At the r2SCAN+rVV10 level, D022-Mn3Ga [I4/mmm] (+1% uniaxial strain along [001]) shows a mean atomic volume of 13.2 A^3/atom. At the N12-SX level, wurtzite BeTe [P63mc] (+1.2% biaxial strain in the (0001) plane) shows a calculated direct band gap of 3.330 eV. In experiments on unstrained BeTe (zinc blende, F-43m), the smallest direct gap is 4.1 eV (300 K, optical reflection). At the r2SCAN meta-GGA level, Mg2Ni3As [R-3m] shows a mean atomic volume of 13.4 A^3/atom. At the PET-OMAD-S+D3(BJ) (machine-learned potential) level, CdI2-type S2Si (+1% uniaxial deformation along [11-20]) shows a mean phonon thermal conductivity κ_ph at a temperature of 300 K of 29.63 W m-1 K-1, a lattice thermal conductivity perpendicular to the c axis at 300 K of 42.19 W m-1 K-1, a c-axis lattice thermal conductivity at 300 K of 4.517 W m-1 K-1 and an isotropic average of the lattice thermal conductivity tensor at 300 K in the absence of isotopic disorder of 30.16 W m-1 K-1. According to HSE06 hybrid DFT, O7P4Pd2S5 [P1] has a heat of formation of -1.19 eV atom⁻¹. At the r2SCAN meta-GGA level, Co2FeNPt [P4/mmm] shows a lowest ω_opt(Γ) (< 0 if imaginary) of 146.5 cm^-1. According to PET-OMat-S (machine-learned potential), AgSeTeY [R-3m] has a compression modulus of 51 GPa. At the DFT (PBEsol) level, B2CdO6Pb [R-3] (-1.2% biaxial strain parallel to (10-10)) shows a calculated band gap of 1.28 eV. At the PET-OMAD-S+D3(BJ) (machine-learned potential) level, CdHg2Se2Te [Cmc21] shows a mean atomic volume of 29.4 A^3/atom. According to HSE06 hybrid DFT, As3BaW [C2/m] (pressurized to 1.5 GPa) has a calculated band gap of 0.00 eV. According to DFT (PBEsol), double perovskite Ba2LuO6Ta has a mean atomic volume of 14.5 A^3/atom. According to r2SCAN+D3(BJ), Cl6Nb2Zn [C2/m] has a mean Zn-site bond distance (CN = 6) of 2.441 angstrom. At the r2SCAN+rVV10 level, MoNiO3 [R-3] (+2% biaxial strain parallel to (0001)) shows an electronic density of states near the Fermi level (within about 0.2 eV) of 0.360 states/eV per atom, a spin polarization around the Fermi energy of 57.79 %, a largest local spin magnetic moment μ_spin of 1.494 μ_B, a strain energy E_s of 7.582 meV atom⁻¹ and a mean in-plane stress σ_∥ (positive = tensile) of 5.570 GPa. According to MACE-MPA-0 (machine-learned potential), Al3As4In2Sb [Cm] has a mean atomic volume of 26.7 A^3/atom. At the AM05 level, NbMoCN [P-6m2] shows an electronic density of states near the Fermi level (within about 0.2 eV) of 0.322 states/eV per atom. According to HSE12s, Ba4Mg4Cu3Ag [I4mm] has a calculated band gap of 0.00 eV.